DFT (r2SCAN) gives a neutral Ca-on-Tl antisite (Ca_Tl) in inverse perovskite TlCa3N (40-atom supercell, elemental reference states) (remark: doubtful) a defect formation enthalpy ΔHf of 1.87 eV.
optPBE-vdW gives a neutral vacancy on the S sublattice (V_S) in palladium nickel sulfide Pd3NiS4 (P42/m) (32-atom supercell, elemental reference states) (remark: doubtful: it includes the strain energy of another functional's geometry) a defect formation enthalpy ΔHf of 2.72 eV.
DFT (r2SCAN) gives a neutral Cr-on-B antisite in Cr3B2 (P4/mbm) (30-atom cell, B-rich) (remark: doubtful) a defect formation enthalpy ΔHf of 4.91 eV.
r²SCAN+D3(BJ) predicts that a neutral S vacancy (next to 2 Sn and 1 Ti) in TiSnTaS6 (Cm) (27-atom cell, from the pure elements) has a defect formation enthalpy ΔHf of 1.64 eV.
hybrid DFT (HSE06) gives a neutral Ag-on-Ga antisite (Ag_Ga) (4-fold site) in Sr-Au-Ag-Ga compound Sr2Au4AgGa3 (C222) (30-atom supercell, elemental reference states) (remark: doubtful: it includes the strain energy of another functional's geometry) a defect formation enthalpy ΔHf of 0.34 eV.
DFT (r2SCAN) predicts that a neutral Pd-on-Pt antisite (Pd_Pt) in La-Pt-Pd compound La4PtPd3 (Pmm2) (32-atom supercell, elemental reference states) has a defect formation enthalpy ΔHf of 0.86 eV.
DFT (r2SCAN) gives a neutral O interstitial in Mg3Hf2TaN6 (C2/m) (36-atom cell, from the pure elements) a defect formation enthalpy ΔHf of -0.25 eV.
LAK predicts that a neutral O interstitial in Cd6Se5Te (Pmm2) (24-atom cell, from the pure elements) (remark: doubtful: it includes the strain energy of another functional's geometry) has a defect formation enthalpy ΔHf of -0.09 eV.
DFT (LDA) gives a neutral vacancy on the Al sublattice (V_Al) (site 3 of 3) in Hf-Co-Al compound Hf2CoAl8 (P4/mmm) (33-atom supercell, elemental reference states) (remark: doubtful: it includes the strain energy of another functional's geometry) a defect formation enthalpy ΔHf of 2.12 eV.
SevenNet-l3i5 (machine-learned potential) gives a neutral vacancy on the Al sublattice (V_Al) (8-fold site) in Rh-Ni-Al compound Rh5NiAl4 (P4/mmm) (40-atom supercell, elemental reference states) a defect formation enthalpy ΔHf of 2.77 eV.
DFT (r2SCAN) gives a neutral La-on-Ru antisite (La_Ru) (next to 3 In and 6 La) in La-Ru-In compound LaRuIn (P31m) (27-atom supercell, elemental reference states) a defect formation enthalpy ΔHf of 0.91 eV.
MACE-MPA-0+D3(BJ) (machine-learned potential) predicts that a neutral Sn vacancy in 2H-SnS2 (P-3m1) (27-atom cell, Sn-rich) has a defect formation enthalpy ΔHf of 5.56 eV.
DFT (PBEsol) gives a neutral O vacancy (site 3 of 4) in KH3Cu2S2O10 (C2/m) (36-atom cell, from the pure elements) a defect formation enthalpy ΔHf of 2.72 eV.
WC gives a neutral vacancy on the Bi sublattice (V_Bi) in barium bismuth phosphide Ba4BiP (P4/mmm) (24-atom supercell, elemental reference states) (remark: doubtful: it includes the strain energy of another functional's geometry) a defect formation enthalpy ΔHf of 4.45 eV.
r²SCAN+SOC gives a neutral P-on-Pt antisite (P_Pt) (11-fold site) in platinum cadmium phosphide Pt5CdP (P4/mmm) (28-atom supercell, elemental reference states) (remark: doubtful: it includes the strain energy of another functional's geometry) a defect formation enthalpy ΔHf of 1.04 eV.
SOGGA predicts that a neutral Ti-on-Ta antisite in Ti2TaAg3Al6 (I4mm) (48-atom cell, from the pure elements) (remark: doubtful: it includes the strain energy of another functional's geometry) has a defect formation enthalpy ΔHf of -0.40 eV.